Q: What does PET-OMat-S (machine-learned potential) give for yttrium silicide (Y3Si2) (P4/mbm, tetragonal)?
A: The bulk modulus B0 is 73 GPa.